DFT results

Compound; Case; Functional; Remark; Ga 2p XPS binding energy shift vs. the mean over Ga atoms in the defect-free film [eV]
am-Ga2O3; "Ga atom (neighbours O at 1.87, 1.88, 2.00 and 2.08 Å; H at 1.77 Å; nearest metal Ga at 2.87 Å; 1.77 Å from the defect) at an O vacancy holding two H (charge +2; as one H on metal and a hydroxyl; the missing O was bonded to 3 Ga; nearest metals Ga at 1.8 Å, Ga at 1.8 Å, Ga at 2.3 Å, Ga at 2.9 Å and Ga at 3.3 Å)"; LAK ΔSCF on r2SCAN geometries; "not checked against measurements; a learned potential made the glass; without the cell's charged background, about 0.2 eV higher per unit of positive charge"; 0.65
non-crystalline Ga-Zn oxide of metal composition Ga:Zn = 5:1; "Ga atom (neighbours O at 1.83, 1.85 and 1.90 Å; H at 1.56 Å; nearest metal Ga at 2.94 Å; 1.56 Å from the defect) at an O vacancy holding one H (charge +1; as H on metal; the missing O was bonded to 2 Ga and 1 Zn; nearest metals Ga at 1.7 Å, Zn at 2.0 Å, Ga at 2.5 Å, Ga at 2.8 Å and Ga at 3.2 Å)"; r2SCAN ΔSCF; "not checked against measurements; a learned potential made the glass; without the cell's charged background, about 0.2 eV higher per unit of positive charge"; 0.04